Q: What does r²SCAN give for an O atom (bonded to 2 In and 1 Zn; 3.56 Å from the defect) at an O vacancy holding one H (charge -1; as H on metal; the missing O was bonded to 1 In, 1 Ga and 2 Zn; nearest metals Ga at 1.2 Å, Ga at 1.7 Å, Ga at 2.8 Å, Zn at 3.0 Å and In at 3.3 Å) in a-InGaZnO4 cooled at a rate of 3 × 10¹² K/s (remark: such values missed their lab check; a learned potential made the glass; it may ionize in a larger cell; metals trap two of the electrons, and in HSE06 such forms are almost never as stable as charge +1)?
A: The oxygen-17 quadrupolar coupling C_Q is 4.49 MHz and the EFG asymmetry parameter η is 0.30.

Q: What does HSE06 on r2SCAN geometries give for an O atom (bonded to 3 In and 1 Zn; 2.53 Å from the defect) at an O vacancy (charge 0; the missing O was bonded to 4 In; nearest metals In at 2.2 Å, In at 2.2 Å, In at 2.4 Å, In at 2.4 Å and In at 3.1 Å) in amorphous multicomponent oxide with In, Ga and Zn cations in a mole ratio of 4:2:3 (remark: such values missed their lab check; a learned potential made the glass)?
A: The oxygen-17 quadrupolar coupling C_Q is 5.79 MHz.

Q: What does LAK on r2SCAN geometries give for an O atom (bonded to 3 In; 3.36 Å from the defect) at an O vacancy holding one H (charge -1; as H on metal; the missing O was bonded to 4 In; nearest metals Ga at 1.6 Å, In at 2.2 Å, In at 2.3 Å, In at 2.6 Å and In at 3.7 Å) in a-InGaO (In:Ga = 3:1) (remark: such values missed their lab check; a learned potential made the glass; it may ionize in a larger cell; metals trap two of the electrons, and in HSE06 such forms are almost never as stable as charge +1)?
A: The oxygen-17 quadrupolar coupling C_Q is 3.64 MHz.

Q: What does LAK on r2SCAN geometries give for an O atom (bonded to 2 Ga and 1 Zn at 1.86 to 1.97 Å) in amorphous multicomponent oxide with In, Ga and Zn cations in a mole ratio of 2:1:2 (undefected host, quenched structure no. 1) (remark: such values missed their lab check; a learned potential made the glass)?
A: The oxygen-17 quadrupolar coupling C_Q is -2.43 MHz.

Task: estimate the LAK on r2SCAN geometries result for an O atom (bonded to 1 In, 2 Ga and 1 Zn; 3.47 Å from the defect) at interstitial H (charge -1; as a hydroxyl; nearest metals Ga at 2.4 Å, Ga at 2.5 Å, Ga at 2.5 Å, Ga at 2.7 Å and In at 3.3 Å) in amorphous multicomponent oxide with In, Ga and Zn cations in a mole ratio of 1:3:2 (remark: such values missed their lab check; a learned potential made the glass; it may ionize in a larger cell; metals trap two of the electrons, and in HSE06 such forms are almost never as stable as charge +1; the sign means little, as η is near 1).
Answer: oxygen-17 quadrupolar coupling C_Q -3.02 MHz

Q: What does LAK on r2SCAN geometries give for an O atom (bonded to 2 In and 2 Zn at 1.94 to 2.18 Å) in amorphous multicomponent oxide with In, Ga and Zn cations in a mole ratio of 3:1:2 (undefected host, quenched structure no. 1) (remark: such values missed their lab check; a learned potential made the glass)?
A: The oxygen-17 quadrupolar coupling C_Q is 2.04 MHz.

Task: estimate the LAK on r2SCAN geometries result for an O atom (bonded to 4 In at 2.13 to 2.22 Å) in amorphous-phase In2O3 (undefected host, quenched structure no. 2) (remark: such values missed their lab check; a learned potential made the glass).
Answer: oxygen-17 quadrupolar coupling C_Q 1.06 MHz

Q: What does LAK on r2SCAN geometries give for an O atom (bonded to 1 In and 3 Zn; 2.97 Å from the defect) at an O vacancy (charge +2; the missing O was bonded to 1 In and 3 Zn; nearest metals In at 2.3 Å, Zn at 2.4 Å, Zn at 2.5 Å, Zn at 2.7 Å and Zn at 3.3 Å) in a-InZnO (In:Zn = 1:2) (remark: such values missed their lab check; a learned potential made the glass; the sign means little, as η is near 1)?
A: The oxygen-17 quadrupolar coupling C_Q is 1.31 MHz.